Calculated properties

With r2SCAN ΔSCF on r2SCAN+rVV10 geometries, we obtain for a surface Ir atom (bonded to 9 Ir, and to C of the adsorbate; 0.2 Å above the adsorbate-free surface's top heavy atom; one of 2 alike) beside reacted GaEt3 (split into C2H5Ga (on Ir) and 2 × C2H5 (on Ir)) on bare Ir(111) (coverage 0.98 per nm²) (remark: its lab check passed, but had no case like this; other products may be lower) an Ir 4f7/2 binding energy (referenced to the Fermi level, calibrated to one measured line) of 60.46 eV, an Ir 4f7/2 chemical shift referenced to the substrate's own Ir 4f7/2 line of -0.35 eV, an initial-state contribution to the Ir 4f7/2 core-level shift relative to the substrate peak of -0.45 eV and a relaxation contribution to the Ir 4f7/2 chemical shift with respect to the substrate peak of 0.10 eV.
With CCSD(T)//ωB97X-D3(BJ), we obtain for gaseous MnI(CO)3 (name: tricarbonyliodomanganese) (remark: not checked against measurements; a ground state's spin is unsure) an ionization energy without geometry relaxation of 9.08 eV.
With HSE06 ΔSCF on r2SCAN geometries, we obtain for the iron interstitial in 4H-SiC (4H polytype, charge -2, atom: Si with 4 C at 1.88 to 1.95 Å and 1 Fe at 2.21 Å, 2.2 Å from the defect) (remark: such values missed their lab check; the frozen core may make Si's shifts 10 to 20% too large) a Si 2p binding energy shift with respect to the corresponding site in the pristine bulk of -1.15 eV and a Si 2p BE shift referenced to the mean over Si sites in the pristine host of -1.13 eV.
Calculations on S migration by the interstitial mechanism in Ni2Si in Pnma (at the highest saddle for diffusion in three dimensions, S next to 5 Ni and 2 Si, host Ni displaced off the lattice sites) with r2SCAN (remark: rough, from a coarse k-mesh) yield a relaxation volume of 22.8 Å3.
Calculations on the reaction Ru(Me-amd)2(CO)2* → Ru(Me-amd)(CO)2* + Me-amd* on Ru(10-15) precovered with 17.7 Si per nm² (1.69 nm² cell, Me-amd: N,N'-dimethylacetamidinate) with rev-vdW-DF2 (remark: this method missed its lab check on clean surfaces' barriers; the surface itself rearranges; the layer is metastable; DFT didn't follow the whole path; it binds differently on the clean surface; the clean surface's cell may differ in width) yield a difference in gas-referenced transition-state energy between the covered and clean surfaces (covered − clean) of 3.44 eV.
Calculations on technetium at the tin position in rutile SnO<sub>2</sub> in P4<sub>2</sub>/mnm (global-minimum configuration found for each charge state) with DD-r2SCAN (remark: the supercell may bias an open shell's anisotropy; not checked against measurements) yield a lowest principal elastic dipole moment at charge +2 and E<sub>F</sub> = E<sub>v</sub> (positive sign: defect expands the lattice) of -11.3 eV, an intermediate principal value of the force dipole tensor (elastic dipole, positive for dilation of the crystal) in the +2 charge state, E<sub>F</sub> at the valence band top of -5.9 eV and a P<sub>max</sub>(q = +2, E<sub>F</sub> = E<sub>VBM</sub>), largest eigenvalue of the elastic dipole tensor (positive = expansion) of -4.7 eV.
With r2SCAN+rVV10, we obtain for the band of the O-H stretch of OH bonded to Si (one mode per cell) at the reacting site after the step O-HfBr3* + NH3 → O-HfBr2(NH2)* + HBr (earlier: HfBr4 binds at O-H and loses Br as HBr) on α-cristobalite SiO<sub>2</sub>(101) slab bearing 4.9 single silanols (≡Si-OH) per square nanometer of surface (cell area 1.6 nm²) (remark: such values missed their lab check in r2SCAN+rVV10; the product may have lower forms) a harmonic vibrational frequency of 3828 cm^-1, a ν<sub>anh</sub> (Morse estimate) of 3642 cm^-1 and a harmonic vibrational frequency upon H-to-D isotopic substitution of 2787 cm^-1.
With r2SCAN molecular dynamics, we obtain for one impact of a neutral 15 eV Ar atom on rearranged a-Si<sub>3</sub>N<sub>4</sub> + F + NH system (normal incidence, impact parameter 1.77 Å to H (0.7 Å above the top) and 1.30 Å to N (at the top), slab at 0 K, depths below the host's highest atom, negative above it) (remark: one trajectory, not a mean; a learned potential made the glass) a nearest-neighbor distance of the projectile at t = 55.3 fs of 2.28 Å, a nearest-neighbor distance of the projectile at t = 76.3 fs of 2.25 Å, a nearest-neighbor distance of the projectile at t = 118.3 fs of 2.24 Å, a nearest-neighbor distance of the projectile at t = 137.8 fs of 2.17 Å, a nearest-neighbor distance of the projectile at t = 157.3 fs of 2.60 Å and a nearest-neighbor distance of the projectile at t = 196.3 fs of 3.55 Å.
With LAK on r2SCAN geometries, we obtain for an O atom (bonded to 2 In and 1 Ga; 3.95 Å from the defect) at an O vacancy holding two H (charge +2; as one H on metal and a hydroxyl; the missing O was bonded to 1 In, 1 Ga and 1 Zn; nearest metals Ga at 1.7 Å, In at 2.3 Å, Zn at 2.4 Å, In at 3.3 Å and Zn at 3.4 Å) in amorphous In-Ga-Zn oxide (In:Ga:Zn = 2:1:2) (remark: such values missed their lab check; a learned potential made the glass) a ¹⁷O C_Q of 5.29 MHz.
Calculations on rock salt AlN with Sr on 4.17% of the cation sites and Ge on 4.17% of the cation sites (stress-free, one quasi-random Al44Sr2Ge2N48 cell) with r2SCAN (remark: not checked against measurements) yield a lattice parameter a of 4.110 Å.
With r2SCAN-D4/SMD//B3LYP-D4, we obtain for aqueous hydrolysis of the Si–P bond in the SiF<sub>3</sub>–PH<sub>2</sub> cluster model of P-doped Si (extra explicit H2O: 3, medium: pure water, mechanism: associative) (remark: this method missed its lab check) a relative free energy of the product complex (PC) at 25 °C, with the sum of the isolated reactants set to zero of -62.9 kJ mol⁻¹.
With TASK, we obtain for a near-interface hydrogen interstitial in a-Al<sub>2</sub>O<sub>3</sub>/ML-MoS<sub>2</sub> (monolayer MoS<sub>2</sub>, 0.4 Å from interface 1, O CN = 1 at q = +1, S CN = 1 at q = -1) (remark: one site in one model; shallow levels aren't counted; its depth differs with its charge) a charge state stable throughout the bandgap of single-layer MoS<sub>2</sub> of 1 e.